DFT results

DD-RSH-CAM predicts that Ta on Zn's site in zinc-blende ZnS in F-43m has a ZPL position for electron capture by a center of charge +2 of 2.53 eV, a lattice relaxation energy for electron capture by the +2 charge state of 0.37 eV, an average phonon energy ⟨ħω⟩ for electron trapping at a defect of charge +2 of 37 meV, a lower bound on the Huang–Rhys factor S for electron capture in charge state +2 of 9.9, a classical NMP barrier (e⁻ capture, initial charge state +2) of 3.17 eV and an emission peak energy for radiative electron capture in charge state +2 of 2.16 eV.
r²SCAN+rVV10 with HSE06 band edges predicts that As on Mg's site in Mg3CdTe4 in P-43m (an ordered alloy) has a zero-phonon energy for hole capture at a centre of charge 0 of 1.66 eV, a reorganization energy for hole capture by the q = 0 defect of 0.84 eV, a mean phonon energy ħω for hole capture at q = 0 of 15 meV, a S (Huang–Rhys, lower bound) for h⁺ capture at q = 0 of 56.3, a classical energy barrier for hole capture by multiphonon emission at charge 0 of 0.20 eV and an emission linewidth at 300 K for hole capture by the 0 charge state of 0.50 eV.
r²SCAN with HSE06 band edges predicts that Ce on Hf's site in HfZrO4 in Cmmm (remark: not checked against measurements) has a zero-phonon energy for hole capture at a centre of charge -1 of 3.55 eV, a reorganization energy for hole capture by the q = -1 defect of 1.07 eV, a mean phonon energy ħω for hole capture at q = -1 of 78 meV, a S (Huang–Rhys, lower bound) for h⁺ capture at q = -1 of 13.7, a classical energy barrier for hole capture by multiphonon emission at charge -1 of 1.44 eV and an emission linewidth at 300 K for hole capture by the -1 charge state of 0.71 eV.
r²SCAN with HSE06 band edges gives interstitial cobalt in hexagonal La2O3 (remark: a lower state may be missing) a ZPL position for electron capture by a center of charge +2 of 3.07 eV, a lattice relaxation energy for electron capture by the +2 charge state of 0.86 eV, an average phonon energy ⟨ħω⟩ for electron trapping at a defect of charge +2 of 49 meV, a lower bound on the Huang–Rhys factor S for electron capture in charge state +2 of 17.8, a classical NMP barrier (e⁻ capture, initial charge state +2) of 1.41 eV and an emission linewidth at 300 K for electron capture by the +2 charge state of 0.56 eV.
r²SCAN with HSE06 band edges predicts that gold incorporated on the gallium sublattice in luzonite Ga0.75Al0.25As in P-43m (ordered alloy) has a zero-phonon energy for hole capture at a centre of charge -2 of 0.86 eV, a reorganization energy for hole capture by the q = -2 defect of 0.15 eV, a mean phonon energy ħω for hole capture at q = -2 of 21 meV, a S (Huang–Rhys, lower bound) for h⁺ capture at q = -2 of 7.2, a classical energy barrier for hole capture by multiphonon emission at charge -2 of 0.83 eV and an emission linewidth at 300 K for hole capture by the -2 charge state of 0.21 eV.
r²SCAN with HSE06 band edges + a polaron self-interaction correction gives erbium incorporated on the boron sublattice in cubic BN (remark: not converged with the cell's size) a ZPL position for electron capture by a center of charge +1 of 5.19 eV, a lattice relaxation energy for electron capture by the +1 charge state of 0.66 eV, an average phonon energy ⟨ħω⟩ for electron trapping at a defect of charge +1 of 115 meV, a classical NMP barrier (e⁻ capture, initial charge state +1) of 7.75 eV and an emission linewidth at 300 K for electron capture by the +1 charge state of 0.66 eV.
hybrid DFT (HSE06) gives hafnium incorporated on the tungsten sublattice in 2H-WSe2 a ZPL position for electron capture by a center of charge -1 of 0.76 eV, a lattice relaxation energy for electron capture by the -1 charge state of 0.02 eV, an emission peak energy for radiative electron capture in charge state -1 of 0.74 eV and an emission linewidth at 300 K for electron capture by the -1 charge state of 0.07 eV.
hybrid DFT (HSE06) predicts that bismuth incorporated on the gallium sublattice in ordered Ga0.75Al0.25P in P-43m (ordered alloy) has a ZPL position for electron capture by a center of charge +1 of 1.17 eV, a lattice relaxation energy for electron capture by the +1 charge state of 0.17 eV, an average phonon energy ⟨ħω⟩ for electron trapping at a defect of charge +1 of 42 meV, a lower bound on the Huang–Rhys factor S for electron capture in charge state +1 of 3.9, a classical NMP barrier (e⁻ capture, initial charge state +1) of 1.53 eV and an emission peak energy for radiative electron capture in charge state +1 of 1.01 eV.
r²SCAN with HSE06 band edges predicts that Fe on Zr's site in PbZrO3 in Pbam (remark: this method missed its lab check on levels) has a zero-phonon energy for hole capture at a centre of charge -2 of 2.79 eV, a reorganization energy for hole capture by the q = -2 defect of 0.90 eV, a mean phonon energy ħω for hole capture at q = -2 of 64 meV, a S (Huang–Rhys, lower bound) for h⁺ capture at q = -2 of 14.1, a classical energy barrier for hole capture by multiphonon emission at charge -2 of 1.00 eV and an emission linewidth at 300 K for hole capture by the -2 charge state of 0.61 eV.
hybrid DFT (HSE06) gives phosphorus incorporated on the fluorine sublattice in fluorite CaF2 a zero-phonon energy for hole capture at a centre of charge +1 of 4.95 eV, a reorganization energy for hole capture by the q = +1 defect of 2.81 eV, a mean phonon energy ħω for hole capture at q = +1 of 34 meV, a S (Huang–Rhys, lower bound) for h⁺ capture at q = +1 of 83.2, a classical energy barrier for hole capture by multiphonon emission at charge +1 of 0.41 eV and a vertical emission energy for radiative hole capture by the +1 state of 2.14 eV.
DD-RSH-CAM predicts that rhenium incorporated on the germanium sublattice in ordered GeSe0.25S0.75 in P-1 (ordered alloy, Wyckoff position 2i with 2 S and 1 Se neighbors at an average distance of 2.48 Å) has a ZPL position for electron capture by a center of charge 0 of 0.85 eV, a lattice relaxation energy for electron capture by the 0 charge state of 0.20 eV, an average phonon energy ⟨ħω⟩ for electron trapping at a defect of charge 0 of 26 meV, a lower bound on the Huang–Rhys factor S for electron capture in charge state 0 of 7.9, a classical NMP barrier (e⁻ capture, initial charge state 0) of 0.52 eV and an emission peak energy for radiative electron capture in charge state 0 of 0.65 eV.
DD-RSH-CAM predicts that Sr on Zn's site in zinc-blende ZnSe in F-43m (remark: not converged with the cell's size) has a ZPL position for electron capture by a center of charge +1 of 2.53 eV, a lattice relaxation energy for electron capture by the +1 charge state of 0.66 eV, an average phonon energy ⟨ħω⟩ for electron trapping at a defect of charge +1 of 18 meV, a classical NMP barrier (e⁻ capture, initial charge state +1) of 1.33 eV, an emission peak energy for radiative electron capture in charge state +1 of 1.87 eV and an emission linewidth at 300 K for electron capture by the +1 charge state of 0.44 eV.
hybrid DFT (HSE06) predicts that Nb on Cu's site in Cu2O in Pn-3m has a ZPL position for electron capture by a center of charge +1 of 1.13 eV and a lattice relaxation energy for electron capture by the +1 charge state of 0.73 eV.
r²SCAN with HSE06 band edges + a polaron self-interaction correction predicts that calcium incorporated on the aluminum sublattice in ordered Ga0.125Al0.875N in Cm (alloy with ordered site occupancy, 2a crystallographic site with 4 adjacent nitrogen atoms, 1.90 Å away on average) (remark: this method missed its lab check on levels) has a ZPL position for electron capture by a center of charge 0 of 3.86 eV, a lattice relaxation energy for electron capture by the 0 charge state of 0.72 eV, an average phonon energy ⟨ħω⟩ for electron trapping at a defect of charge 0 of 75 meV, a lower bound on the Huang–Rhys factor S for electron capture in charge state 0 of 9.6, a classical NMP barrier (e⁻ capture, initial charge state 0) of 3.38 eV and an emission linewidth at 300 K for electron capture by the 0 charge state of 0.58 eV.
DD-RSH-CAM gives silver incorporated on the magnesium sublattice in ordered Mg0.25Zn0.75Se in P-43m (ordered alloy) (remark: this method missed its lab check on levels) a ZPL position for electron capture by a center of charge 0 of 2.53 eV, a lattice relaxation energy for electron capture by the 0 charge state of 0.26 eV, an average phonon energy ⟨ħω⟩ for electron trapping at a defect of charge 0 of 21 meV, a lower bound on the Huang–Rhys factor S for electron capture in charge state 0 of 12.2, a classical NMP barrier (e⁻ capture, initial charge state 0) of 4.99 eV and an emission peak energy for radiative electron capture in charge state 0 of 2.28 eV.
DD-RSH-CAM predicts that iridium incorporated on the molybdenum sublattice in 2H-MoSe2 (remark: a lower state may be missing) has a ZPL position for electron capture by a center of charge +1 of 0.88 eV, a lattice relaxation energy for electron capture by the +1 charge state of 0.08 eV, an emission peak energy for radiative electron capture in charge state +1 of 0.80 eV and an emission linewidth at 300 K for electron capture by the +1 charge state of 0.15 eV.